r2SCAN meta-GGA run on triclinic BeC8Cd3N8S8 (#1) finished: net spin moment = 0.00 μB per atom
HSE06 hybrid DFT run on tetragonal FeSe2Tl (#119) finished: calculated minimum vertical gap between the valence and conduction bands = 1.54 eV